First-principles data

Within HSE06 hybrid DFT, CuFeS2 (space group Pna21) is found to have a calculated band gap of 1.49 eV. In the lab, CuFeS2 (chalcopyrite, I-42d) shows a band gap of 0.53 eV (298 K).

C36 W35 (space group Cm, no. 8) was studied in r2SCAN meta-GGA, where its bulk modulus equals 383 GPa.

The (011) surface of CoRuP2 (space group Pmc21) (no spin) was studied in r2SCAN meta-GGA, where its surface energy equals 1.53 J/m2.

Within r2SCAN meta-GGA, B3 O6 Sn1 (space group R3, no. 146) is found to have a bulk modulus of 33 GPa.

Within HSE06 hybrid DFT, Na1 O7 Rb1 Tl2 V2 (space group P3, no. 143) is found to have a calculated least direct gap of 3.21 eV and a calculated band gap with spin-orbit coupling of 2.96 eV.

The (401) surface of Cu3Sb2Te3 (space group Pmmn) (slab: large) was studied in r2SCAN meta-GGA, where its adsorption energy of F by r2SCAN equals -0.35 eV.

Ta2C (space group P-3m1) was studied in GGA-PBEsol, where its density equals 15.14 g/cm³, its energy above competing phases equals 77 meV/atom and its states at Fermi level equals 0.41 per eV per atom. As measured, Ta2C (hexagonal) has a density of 15.1 g/cm³ (298 K).

The (3 3 1) surface plane of As1 Rh2 (space group Fm-3m, no. 225) was studied in r2SCAN meta-GGA, where its surface energy equals 1.69 J/m2.

Y3InS6 (space group Ia-3) was studied in r2SCAN meta-GGA, where its net moment equals 0.00 μB/atom.

Within r2SCAN meta-GGA, the (1 1 1) surface plane of B6 Mo3 Ni20 (space group Fm-3m, no. 225) (spin-unpolarized) is found to have a surface energy of 2.33 J/m2.

Bi7 Te9 Y8 (space group P-4m2, no. 115) was studied in r²SCAN+rVV10, where its shear modulus equals 34 GPa and its Young's modulus equals 86 GPa.

Within r²SCAN+rVV10, Cs2La2AsS2 (space group R-3m) is found to have an energy of formation of -1.77 eV/atom.

wurtzite magnesium selenide (space group P6_3mc, no. 186) was studied in a fit to the RPA's screening (on r²SCAN's bands), where its inverse range of the screening equals 1.14 Å⁻¹.

The (2 1 0) surface plane of Hf5 In5 Ru8 (space group I4/m, no. 87) was studied in r2SCAN meta-GGA, where its surface energy equals 1.69 J/m2.

CsTlCaSi4O10 (space group P-1) was studied in GGA-PBEsol, where its bulk modulus equals 56 GPa.

Within r2SCAN meta-GGA, O6 Pb1 Pt1 Te1 (space group P-31c, no. 163) is found to have a volume of 14.4 Å³/atom.

Within r²SCAN+rVV10, Mo7 S2 Ta2 (space group I4/mmm, no. 139) is found to have an exfoliation energy of 40.3 meV/Å² and an exfoliation energy without the dispersion term of 10.5 meV/Å².

Ac6 P5 Rb1 Te2 (space group P6_3/mmc, no. 194) was studied in HSE06 hybrid DFT, where its calculated least direct gap equals 1.03 eV, its density equals 6.46 g/cm³ and its energy above competing phases equals 27 meV/atom.

Within r²SCAN+rVV10, SrRh2Bi2 (space group P4/nmm) is found to have an energy of formation of -0.47 eV/atom.

Within r²SCAN+rVV10, In2 Li2 Mg5 O9 (space group Cm, no. 8) is found to have a calculated least direct gap of 3.73 eV.

Within r2SCAN meta-GGA, Lu3 N2 Zr2 (space group P-3m1, no. 164) is found to have a volume of 18.6 Å³/atom.

Within r²SCAN+rVV10, As2 Cl9 Cs1 Rb2 (space group P-3m1, no. 164) is found to have a bulk modulus of 19 GPa.

Within the study of doping limits (r²SCAN, against HSE06's band edges), Ba3Sr3Sc2Ir2O12 (space group R32) is found to have a n-type doping limit below the conduction-band bottom of 2.26 eV.

Within r2SCAN meta-GGA, F1 Gd1 O15 Zr7 (space group P1, no. 1) (remark: the magnetic order is undecided) is found to have a largest atomic moment of 6.82 μB, a magnetisation of 0.28 T and a lead of parallel spins over the best other order of 0.0 meV per magnetic atom.